Simulation summary

amorphous-phase HfO2, reaction Hf-O + H2S → Hf-SH + H-O of one molecule with one Hf-O bond, one representative scissile bond (2.28 Å), attacked Hf centre bound to 8 O, leaving-group O bound to 4 Hf at 90°, 97° and 100° to the scissile bond / r²SCAN+rVV10 (remark: this method missed its lab check on reaction energies; a learned potential made the glass; other bonds change too; the search is unsure in glasses with a metal; the molecule falls apart with no barrier; includes a lasting rearrangement of the glass) / free energy of reaction (each gas at 1 bar, 25 °C) 5.06 eV / free energy of reaction (each gas at 1 bar, 400 °C) 5.78 eV / free energy of reaction (each gas at 1 bar, 900 °C) 6.70 eV
C [Fd-3m], Ni on C's site, charge +1, spin 1/2, about C2v symmetry, nucleus: Ni with 4 C at 1.75 to 1.78 Å, part of the defect and with the most spin / HSE06 (remark: transition-metal guests' couplings missed their lab check; much of the isotropic part may be the PAW potential's error; the orbital term is left out, and may be large) / isotropic ⁶¹Ni hyperfine coupling a 4.44 MHz
amorphous InGaZnO4 (cooled at 3 K/ps), O atom (bonded to 3 Ga; to 2 Ga and 1 Zn without the defect; 1.46 Å from the defect) at an O vacancy (charge +2; the missing O was bonded to 3 Ga; nearest metals Ga at 1.6 Å, Ga at 2.1 Å, Ga at 2.7 Å, Ga at 2.7 Å and In at 3.2 Å) / r2SCAN (remark: such values missed their lab check; a learned potential made the glass; includes a lasting rearrangement of the glass) / quadrupole coupling C_Q of ¹⁷O 5.39 MHz / field-gradient asymmetry η 0.43
O vacancy in amorphous In–Sn–Zn–O with a cation ratio In:Sn:Zn of 3:1:2, Fermi level at the conduction band edge, relative to ½O2 / HSE06 (remark: a learned potential made the glass; not checked against measurements; some of its traps are shallow in r2SCAN, and may ionise in a larger cell; at some sites another trap is over 1 eV lower) / standard deviation over sites of the formation energy (charge 0) 0.38 eV
amorphous InZnO_x (In/Zn = 5/1), In atom (bonded to 6 O; to 5 O without the defect; 2.90 Å from the defect) at an O vacancy (charge +2; the missing O was bonded to 4 In; nearest metals In at 1.8 Å, In at 2.4 Å, In at 2.9 Å, In at 3.0 Å and Zn at 3.2 Å) / r2SCAN (remark: such values missed their lab check, which had only other elements; a learned potential made the glass) / quadrupole coupling C_Q of ¹¹⁵In -236 MHz / field-gradient asymmetry η 0.12
amorphous In-Ga-Zn oxide (In:Ga:Zn = 5:1:6), O atom (bonded to 3 In and 1 Zn; to 3 In without the defect; 2.76 Å from the defect) at an O vacancy holding one H (charge -1; as H on metal; the missing O was bonded to 4 In; nearest metals In at 1.5 Å, In at 2.1 Å, In at 2.2 Å, In at 2.5 Å and Zn at 3.7 Å) / HSE06 on r²SCAN geometries (remark: such values missed their lab check; a learned potential made the glass; it may ionize in a larger cell; metals trap two of the electrons, and in HSE06 such forms are almost never as stable as charge +1) / quadrupole coupling C_Q of ¹⁷O 2.72 MHz
amorphous-phase GeSe, reaction Ge-Ge + H2O → Ge-OH + H-Ge of one molecule with one Ge-Ge bond, single reaction site chosen for low E_TS, 2.65 Å bond, first shell of attacked Ge: 2 Se and 2 Ge, of leaving Ge: 2 Se and 2 Ge, θ at the leaving atom = 99°, 108° and 140° relative to the bond / transition-state theory on r²SCAN+rVV10 (remark: not checked against measurements; a learned potential made the glass; may be several orders of magnitude too high; the highest of 2 saddles; no tunnelling or back reaction) / log10 of the rate constant in s⁻¹ (once the molecule is beside the bond, 25 °C) -1.1 / log10 of the rate per bond in s⁻¹ (in equilibrium with the gas at 1 bar, 25 °C) -10.0
gas-phase reaction La(Me-amd)3 → La(Me-amd)2 + Me-amd, Me-amd: N,N'-dimethylacetamidinato / a collision-limit estimate on r²SCAN-D4//PBE0-D3(BJ) (remark: not checked against measurements) / log10 of an upper bound on the high-pressure rate constant in s⁻¹ (200 °C) -26.7 / log10 of an upper bound on the high-pressure rate constant in s⁻¹ (300 °C) -18.5 / log10 of an upper bound on the high-pressure rate constant in s⁻¹ (400 °C) -12.8
4H-SiC [P63mc], vanadium on the Si site next to antisite Si on the C sublattice, ground-state structure at each charge state q / HSE06 (remark: not checked against measurements) / relaxation volume (charge 0) 16.5 Å³ / slope of the formation energy with tensile biaxial strain in the (001) plane (charge 0) -554 meV/% / slope of the formation energy with tensile strain under uniaxial stress along [100] (charge 0, minimum over orientations) -220 meV/% / slope of the formation energy with tensile strain under uniaxial stress along [100] (charge 0, maximum over orientations) -218 meV/%
a-Si:H with 10 at.% H (H12Si108 model), reaction Si-Si + HCl → Si-Cl + H-Si of one molecule with one Si-Si bond, search over bonds of this kind, lowest result / PBE0-D3(BJ) on r²SCAN+rVV10 geometries (remark: barely checked against measurements; a learned potential made the glass; some cells of the glass have a lower form; probably about 0.2 eV too low, to judge by coupled cluster on molecules; the molecule may have easier ways to react; the attacked bond doesn't fully break) / transition-state energy (relative to the free gas and the empty glass) -0.07 eV
V_O filled by two H in amorphous In-Ga-Zn-O, In:Ga:Zn = 3:1:2, site average / DD-PBE0 + transition-state theory with r²SCAN prefactors (remark: a learned potential made the glass; not checked against measurements) / log10 of the lowest-barrier hop's rate per second (charge 0, H moves among the metals, at 100 °C) 3.8 / log10 of the lowest-barrier hop's rate per second (charge 0, H moves among the metals, at 250 °C) 6.2 / log10 of the lowest-barrier hop's rate per second (charge 0, H moves among the metals, at 400 °C) 7.5
bare cubic TaN(100), distorted, Cl atom (bonded to Si) of intact adsorbed Si2Cl6, coverage 0.65 per nm² / r²SCAN on r²SCAN+rVV10 geometries (remark: the thin slab distorts; the surface is metastable, as it has a lower form; partly dissociated, with a bond stretched by over 18%) / Bader charge of Cl (ground state) -0.73 e
reaction HCOOH* → HCO* + OH* on Ru(0001) precovered with 1.3 dmpd per nm², 1.59 nm² cell, dmpd: 2,4-dimethylpentadienyl / harmonic transition-state theory on rev-vdW-DF2 (remark: this method missed its lab check on clean surfaces' barriers) / log10 of the forward rate constant in s⁻¹ (200 °C) 10.1 / log10 of the forward rate constant in s⁻¹ (300 °C) 10.5 / log10 of the forward rate constant in s⁻¹ (400 °C) 10.8
bare TiO2 anatase (101) surface, C atom (bonded to 2 H, C and Ga; one of 3 alike) of intact adsorbed GaEt3, surface coverage 0.86 nm⁻² / HSE06 ΔSCF on r²SCAN+rVV10 geometries (remark: not checked against measurements) / core-level C 1s binding-energy shift (relative to C bonded to 2 H, C and Ga in gaseous GaEt3) -1.02 eV
otherwise H-covered InN(0001), reaction SiH2(g) + NH2* → NH(SiH3)* (insertion in a surface bond) at a surface In atom, H on three top atoms in four, a neighbouring In bears H, 1.30 nm² cell / transition-state theory on RPBE//r²SCAN+rVV10 (remark: not checked against measurements; a higher saddle may lie on the way; the surface rearranged as it relaxed) / log10 of the rate constant of crossing the barrier in s⁻¹ (from the adsorbed state, 400 °C) -8.0 / log10 of the rate constant of crossing the barrier in s⁻¹ (from the adsorbed state, 550 °C) -4.0 / log10 of the rate constant of crossing the barrier in s⁻¹ (from the adsorbed state, 700 °C) -1.2
hydroxylated α-Al2O3(0001) surface with 15.3 bridging OH groups per nm², band of the O-H stretch of hydrogen-bonded OH bonded to three Al (one mode per cell) at the reacting site after the step O-SiMe3* + Al2Me6 → O-Al2Me5* + SiMe4 (earlier: SiMe3(NMe2) binds at O-H and loses NMe2 as HNMe2), 1.4 nm² surface cell / rev-vdW-DF2 (remark: such values missed their lab check in r2SCAN+rVV10; the product may have lower forms) / harmonic wavenumber 3039 cm-1
amorphous In-Ga-Zn oxide (In:Ga:Zn = 3:2:1), O atom (bonded to 2 In, 1 Ga and 1 Zn at 2.01 to 2.19 Å), defect-free, quenched sample 5 / LAK on r²SCAN geometries (remark: such values missed their lab check; a learned potential made the glass) / quadrupole coupling C_Q of ¹⁷O -2.91 MHz
monoclinic ZrO2 [P21/c], Ge on Zr's site next to a vacancy of O, charge -1, spin 1/2, on the O site with 3 Zr at a mean 2.09 Å, about C1 symmetry, nucleus: Zr with 6 O at 2.04 to 2.28 Å, 2.89 Å from the atom with the most spin / r²SCAN on HSE06 geometries / net spin on the atom (in its Voronoi cell) 0.170 electrons
rutile GeO2 [P42/mnm], W_Ge, spin-1/2 defect with q = +1, phonon-electron scattering omitted, mean over crystal directions / HSE06 (partly with r²SCAN force constants) + T-matrix and Boltzmann transport (remark: the same calculation in r2SCAN missed its lab check on dopants that give free carriers; the defect's scattering is probably a little low; leaves out scattering by the defect's spin or reorientation) / lattice thermal conductivity at 300 K (1e17 defects/cm³) 52.4 W/(m K) / lattice thermal conductivity at 300 K (1e18 defects/cm³) 52.2 W/(m K) / lattice thermal conductivity at 300 K (1e19 defects/cm³) 50.2 W/(m K) / lattice thermal conductivity at 300 K (1e20 defects/cm³) 40.1 W/(m K) / lattice thermal conductivity at 300 K (1e21 defects/cm³) 21.1 W/(m K)
V_C near the interface in SiO2/4H-SiC model 3, with SiO2 on both polar faces, 3.8 Å deep in 4H-SiC from interface 1, SiO2 on the (0001) Si face, 4-fold Si-coordinated site / HSE06 (remark: one site in one model) / net spin moment (charge state +1) 1 μB / shortest distance across the vacancy, Si-Si (charge state +1) 2.93 Å / largest Hirshfeld spin of one atom, on Si (charge state +1) 0.18 μB
the reaction CH3OH* → CH3* + OH* on Mo(110) precovered with 10.7 O per nm², 1.12 nm² cell / harmonic transition-state theory on r²SCAN+rVV10//rev-vdW-DF2 (remark: the same calculation in rev-vdW-DF2 missed its lab check on clean surfaces' barriers; the layer has a lower arrangement that the search missed) / log10 of the forward rate constant in s⁻¹ (200 °C) 0.5 / log10 of the forward rate constant in s⁻¹ (300 °C) 2.8 / log10 of the forward rate constant in s⁻¹ (400 °C) 4.5 / log10 of the backward rate constant in s⁻¹ (300 °C, per site at unit coverages) -10.6 / log10 of the reaction probability per collision from the gas (300 °C, if the layer doesn't block it) -3.7
polar Pca2₁ phase of Hf0.5Zr0.5O2 with 3.12 cat.% Sr and compensating vacancies on 1.56% of O sites, uniform switching through the tetragonal structure, (111) film, ε_biax = -1%, one quasirandom Zr16Hf15SrO63 cell / PBEsol (remark: the same calculation in r2SCAN+rVV10 missed its lab check; real films switch at far lower fields) / intrinsic coercive field from the path's steepest slope (forward) 10.7 MV/cm / intrinsic coercive field from the path's steepest slope (backward) 8.0 MV/cm
P6₃mc phase of GaN with 1.39% of its gallium atoms replaced by aluminum (6.1×10²⁰ cm⁻³), neutral dopants in a periodic supercell, undoped r2SCAN lattice parameters, without SOC / TASK on r²SCAN geometries (remark: the same calculation in HSE06 missed its lab check) / calculated change in the band gap on doping (between the host-like band edges) 0.025 eV
cyclic adsorbate cyclo[CH2CH2CH2CHCH2CH2CHCH] on an Ir(100) slab / rev-vdW-DF2 (remark: this method missed its lab check) / formation energy (against CH4(g) and H2(g)) 5.26 eV